Computed values

We ran HSE06 hybrid DFT on Al-site Si near the a-Al2O3/a-SiO2 interface (distance to interface 2 = 1.0 Å, in a-Al2O3, O coordination number 4) (remark: one site in one model; this method missed its lab check) and found that its isotropic HFCC (29Si) of the atom with the largest spin population, charge state 0 is -398.0 MHz. When interstitial H near the interface of HfO2/SiO2 on Si(001) (d = 1.3 Å into a-SiO2 from interface #1, Si(001) (upper face)/SiO2, CN = 1 (to Si) for q = +1, CN = 1 (to Si) for q = -1) is calculated with HSE06 hybrid DFT (remark: one site in one model; its rebonding leaves an atom further out short of a bond; this method missed its lab check), the isotropic HFCC (29Si) of the atom with the largest spin population, charge state 0 is -225.8 MHz.